{"formula": "decomposition of adsorbed Rh(CH2CHCH2)(CO)2 to adsorbed Rh(CH2CHCH2)(CO) and adsorbed CO on Rh(211) with 7.5 preadsorbed O atoms per nm²", "case": "1.07 nm² of surface per periodic cell", "xc": "harmonic transition-state theory on rev-vdW-DF2", "remark": "this method missed its lab check on clean surfaces' barriers; the layer rearranges into a higher form than its reference, and a lower one may exist; may be too fast, as any rise to the separated fragments isn't counted", "log₁₀ of the forward rate constant k_f (s⁻¹) at 200 °C": 10.3, "log₁₀ of the forward rate constant k_f (s⁻¹) at 300 °C": 10.8, "log₁₀ of the forward rate constant k_f (s⁻¹) at 400 °C": 11.3, "log10 of the unblocked reaction probability per gas-surface encounter at 300 °C (no blocking by the layer)": 0.0}
{"formula": "the reaction Ti(CH3)2Cp2* → Ti(cyclo[CCHCHCHCH])(CH3)2(Cp)* + H* on Si-terminated C54-TiSi2(111) precovered with 7.7 CH3 per nm²", "case": "1.82 nm² cell", "xc": "harmonic transition-state theory on r²SCAN+rVV10//rev-vdW-DF2", "remark": "the same calculation in rev-vdW-DF2 missed its lab check on clean surfaces' barriers; the surface itself rearranges; may be too fast, as any rise to the separated fragments isn't counted", "log₁₀ of the forward rate constant k_f (s⁻¹) at 200 °C": -14.8, "log₁₀ of the forward rate constant k_f (s⁻¹) at 300 °C": -10.0, "log₁₀ of the forward rate constant k_f (s⁻¹) at 400 °C": -6.7, "log10 of the unblocked reaction probability per gas-surface encounter at 300 °C (no blocking by the layer)": -22.3}
{"formula": "the reaction CH2N* → CH2* + N* on Al/Cu-terminated η2-CuAl(001) (axes b < c < a)", "xc": "harmonic transition-state theory on r²SCAN+rVV10//rev-vdW-DF2", "remark": "the same calculation in rev-vdW-DF2 missed its lab check on barriers; a structure isn't fully relaxed", "log₁₀ of the forward rate constant k_f (s⁻¹) at 200 °C": -4.3, "log₁₀ of the forward rate constant k_f (s⁻¹) at 300 °C": -1.2, "log₁₀ of the forward rate constant k_f (s⁻¹) at 400 °C": 1.0}
{"formula": "reaction CuCl* + H* → Cu* + HCl* on Al-terminated θ-CuAl2(001) precovered with 19.2 H per nm²", "case": "1.46 nm² of surface per periodic cell", "xc": "harmonic transition-state theory on r²SCAN+rVV10//rev-vdW-DF2", "remark": "the same calculation in rev-vdW-DF2 missed its lab check on clean surfaces' barriers; the surface itself rearranges; the layer rearranges into a higher form than its reference, and a lower one may exist", "log10 of the site-normalized forward rate constant in s⁻¹ at unit coverages, 200 °C": -12.2, "log10 of the site-normalized forward rate constant in s⁻¹ at unit coverages, 300 °C": -7.7, "log10 of the site-normalized forward rate constant in s⁻¹ at unit coverages, 400 °C": -4.6, "log10 of the site-normalized backward rate constant in s⁻¹ at unit coverages, 300 °C": 3.4}